DFT results

When solid Al2(C7H16NO)2(tBu)4 (C7H16NO has SMILES CC(C)(C)NCCC[O-]) (molecular crystal, space group C2/c, 4 formula units per primitive cell, hypothetical packing copied from the Ga analogue, an ordered model of a disordered crystal) is calculated with rev-vdW-DF2, the mean Al-O bond length is 1.875 Å, the mean Al-C bond length is 2.019 Å, the shortest intermolecular H-H contact is 2.22 Å, the shortest intermolecular C-H contact is 2.81 Å and the shortest intermolecular C-C contact is 3.56 Å.